Calculated properties

solid Ba(thd)2(thf)4 (molecular crystal, sp. gr. C2/c, Z(primitive) = 2) was studied in r2SCAN-D4//rev-vdW-DF2 (remark: the same calculation in rev-vdW-DF2 missed its lab check on differences between like compounds), where its static-lattice sublimation energy equals 171.2 kJ/mol, its molar enthalpy of sublimation at T = 298 K, taken as the electronic sublimation energy minus 2RT equals 166.2 kJ/mol and its D4 dispersion correction to the static sublimation energy equals 123.5 kJ/mol. Within rev-vdW-DF2, solid Cr(C13H15)2 (C13H15 has SMILES CC(C)(C)[c-]1ccc2ccccc21) (molecular crystal, sp. gr. P21/c, Z(primitive) = 2) (remark: this method missed its lab check on differences between like compounds; this functional's sublimation energies depend on the pseudopotentials) is found to have a static-lattice sublimation energy of 143.4 kJ/mol, a solid-to-gas enthalpy change at 298 K of 139.4 kJ/mol, an E_coh (relative to isolated molecules at the in-crystal geometry) of 145.5 kJ/mol and a monomer relaxation energy E(optimized) − E(crystal geometry) of -2.1 kJ/mol. Within r2SCAN+rVV10//rev-vdW-DF2, the sublimation Al2(C6H14NO)2(tBu)4(s) → Al2(C6H14NO)2(tBu)4(g) (C6H14NO has SMILES CC(C)(C)NCC[O-]) (molecular crystal, sp. gr. P21/c, Z(primitive) = 2, assumed isotypic with the Ga analogue) (remark: the same calculation in rev-vdW-DF2 missed its lab check on differences between like compounds) is found to have a static-lattice sublimation energy of 170.0 kJ/mol and a molar enthalpy of sublimation at T = 298 K, taken as the electronic sublimation energy minus 2RT of 165.0 kJ/mol. Within r2SCAN-D4//rev-vdW-DF2, solid Hf(C8H14NO2)2(NEt2)2 (C8H14NO2 has SMILES COCCN=C(C)C=C(C)[O-]) (molecular crystal, space group P21/c, 4 formula units per primitive cell, hypothetical packing copied from the Zr analogue) (remark: the same calculation in rev-vdW-DF2 missed its lab check on differences between like compounds) is found to have a static-lattice sublimation energy of 138.0 kJ/mol, a molar enthalpy of sublimation at T = 298 K, taken as the electronic sublimation energy minus 2RT of 133.1 kJ/mol and a D4 dispersion correction to the static sublimation energy of 98.4 kJ/mol. solid Hf(C9H16NO2)2(NEt2)2 (C9H16NO2 has SMILES COCCCN=C(C)C=C(C)[O-]) (molecular crystal, sp. gr. C2/c, Z(primitive) = 2, assumed isotypic with the Zr analogue) was studied in rev-vdW-DF2 (remark: this method missed its lab check on differences between like compounds; this functional's sublimation energies depend on the pseudopotentials), where its static-lattice sublimation energy equals 161.1 kJ/mol, its molar enthalpy of sublimation at T = 298 K, taken as the electronic sublimation energy minus 2RT equals 156.1 kJ/mol, its E_coh (relative to isolated molecules at the in-crystal geometry) equals 170.4 kJ/mol and its monomer relaxation energy E(optimized) − E(crystal geometry) equals -9.4 kJ/mol. the sublimation 1/2 Al2(CH2SiMe3)4(OSiMe3)2(s) → AlC11H31OSi3(g) (CH2SiMe3 has SMILES C[Si](C)(C)[CH2-]) (molecular crystal, sp. gr. P-1, Z(primitive) = 2, assumed isotypic with the In analogue) was studied in rev-vdW-DF2 (remark: this method missed its lab check on differences between like compounds; this functional's sublimation energies depend on the pseudopotentials), where its static-lattice sublimation energy equals 183.5 kJ/mol and its molar enthalpy of sublimation at T = 298 K, taken as the electronic sublimation energy minus 2RT equals 178.5 kJ/mol. the sublimation Ga2(C2H6NO)2(Et)4(s) → Ga2(C2H6NO)2(Et)4(g) (C2H6NO has SMILES NCC[O-]) (molecular crystal, space group P21/c, 2 formula units per primitive cell, hypothetical packing copied from the Al analogue) was studied in r2SCAN-D4//rev-vdW-DF2 (remark: the same calculation in rev-vdW-DF2 missed its lab check on differences between like compounds; the molecule's bonding changes as it leaves the crystal), where its static-lattice sublimation energy equals 122.0 kJ/mol, its solid-to-gas enthalpy change at 298 K equals 117.8 kJ/mol and its D4 dispersion correction to the static sublimation energy equals 72.9 kJ/mol. Within rev-vdW-DF2, solid Zr(CH2tBu)(C5H5)2(Me) (CH2tBu has SMILES CC(C)(C)[CH2-]) (crystal type: molecular, space group: Pbca, formula units per cell: 8) (remark: this method missed its lab check on differences between like compounds; this functional's sublimation energies depend on the pseudopotentials) is found to have a static-lattice sublimation energy of 118.4 kJ/mol, a molar enthalpy of sublimation at T = 298 K, taken as the electronic sublimation energy minus 2RT of 113.5 kJ/mol, an E_coh (relative to isolated molecules at the in-crystal geometry) of 120.0 kJ/mol and a monomer relaxation energy E(optimized) − E(crystal geometry) of -1.6 kJ/mol. solid Yb(C2H12B2N)2(thf)2 (C2H12B2N has SMILES [BH3-][N+]([BH3-])(C)C) (molecular crystal, sp. gr. P21/c, Z(primitive) = 4) was studied in r2SCAN+rVV10//rev-vdW-DF2 (remark: the same calculation in rev-vdW-DF2 missed its lab check on differences between like compounds; the crystal's bond lengths may be wrong, to judge by measurements), where its static-lattice sublimation energy equals 147.5 kJ/mol and its molar enthalpy of sublimation at T = 298 K, taken as the electronic sublimation energy minus 2RT equals 142.6 kJ/mol. solid Sr(diglyme)(C2H12B2N)2 (C2H12B2N has SMILES [BH3-][N+]([BH3-])(C)C) (molecular crystal, Pnma (No. 62), 4 formula units per cell, hypothetical structure modelled on the Ca analogue) was studied in r2SCAN-D4//rev-vdW-DF2 (remark: the same calculation in rev-vdW-DF2 missed its lab check on differences between like compounds), where its static-lattice sublimation energy equals 128.6 kJ/mol, its molar enthalpy of sublimation at T = 298 K, taken as the electronic sublimation energy minus 2RT equals 123.6 kJ/mol and its D4 dispersion correction to the static sublimation energy equals 68.7 kJ/mol. the sublimation Cu4(C6H6F9O3P)4(O2CCF3)4(s) → Cu4(C6H6F9O3P)4(O2CCF3)4(g) (C6H6F9O3P has SMILES FC(F)(F)COP(OCC(F)(F)F)OCC(F)(F)F) (crystalline molecular solid, C2/c, 2 formula units per primitive unit cell, crystallographic disorder removed in the model) was studied in r2SCAN+rVV10//rev-vdW-DF2 (remark: the same calculation in rev-vdW-DF2 missed its lab check on differences between like compounds), where its static-lattice sublimation energy equals 255.9 kJ/mol and its molar enthalpy of sublimation at T = 298 K, taken as the electronic sublimation energy minus 2RT equals 250.9 kJ/mol. Within r2SCAN-D4//rev-vdW-DF2, the sublimation V2(OiPr)8(s) → V2(OiPr)8(g) (molecular crystal, sp. gr. P-1, Z(primitive) = 1) (remark: the same calculation in rev-vdW-DF2 missed its lab check on differences between like compounds) is found to have a static-lattice sublimation energy of 125.7 kJ/mol, a solid-to-gas enthalpy change at 298 K of 123.2 kJ/mol and a D4 dispersion correction to the static sublimation energy of 93.0 kJ/mol.